Q: What does PBE give for ZnTe [F-43m, No. 216] (biaxial ε_∥ = -1%, (001) plane) (remark: doubtful)?
A: The static dielectric constant is 12.0.
Experimentally, unstrained ZnTe (zincblende, F-43m) has a static permittivity of 10.1 (single crystal).

Task: estimate the PBE result for tetragonal PbTiO3 [P4mm, No. 99] (+1.5% [110] uniaxial strain).
Answer: static dielectric constant 35.9
Experimentally, unstrained PbTiO3 (tetragonal perovskite, P4mm) has a static permittivity of 200 (298 K).

Task: estimate the PBE result for KZnF3 fluoroperovskite (-2.4% [001] uniaxial strain).
Answer: static dielectric constant 10.6
In experiments on unstrained KZnF3 (Pm-3m), the static permittivity is 8.85.

Q: What does PBEsol give for ordered Sn0.25Si0.75O2 [Cmmm, No. 65] (+1.2% [100] uniaxial strain)?
A: The static dielectric constant is 13.9.

Q: What does PBEsol give for NaTaS3 [R3c] (remark: doubtful)?
A: The static dielectric constant is 71.3.

Task: estimate the PBEsol result for Mg3SeTe2 [P3m1, No. 156] (biaxial ε_∥ = +0.5%, (0001) plane).
Answer: static dielectric constant 7.9

Task: estimate the PBEsol result for ordered Cd0.25Zn0.75S [Pm, No. 6].
Answer: static dielectric constant 9.2

Q: What does PBEsol give for MgZnO2 [C2/m] (+3% uniaxial strain along [010])?
A: The static dielectric constant is 19.2.